With r²SCAN+rVV10, we obtain for YP12I3 in P-1 a theoretical density of 3.40 g/cc, a decomposition energy ΔE_d (compound minus competing phases) of 26 meV/atom and an E_coh of 3.58 eV atom⁻¹.